DFT results

a SnSSe (Se-Sn-S from the bottom) on ZrSe2 bilayer sliding from AbC AbC to AbC BcA stacking (stacking sequence read from the bottom up, capital letters denote anions, lattice-matched by strain) was studied in optB86b-vdW (remark: not checked against measurements; sensitive to the choice of valence shells), where its AbC AbC stacking interlayer binding energy equals 22.19 meV Å⁻², its sliding barrier out of AbC AbC stacking equals 26.65 meV per unit cell, its energy barrier per unit area for interlayer sliding away from AbC AbC stacking equals 2.180 meV Å⁻², its sliding barrier out of AbC BcA stacking equals 6.58 meV per unit cell and its max. interlayer shear stress τ_max leaving AbC AbC stacking order equals 418 MPa.